Calculated properties

| crystal | space group | system | method | atomic spin population (Voronoi partitioning) [electrons] |
|---|---|---|---|---|
| monoclinic hafnium oxide | P21/c | oxygen-site selenium, charge -1, spin 1/2, on the O site with 3 Hf at a mean 2.08 Å, about C1 symmetry, nucleus: Hf with 7 O at 2.04 to 2.26 Å, 6.71 Å from the atom with the most spin | DD-PBE0 on HSE06 geometries | 0.002 |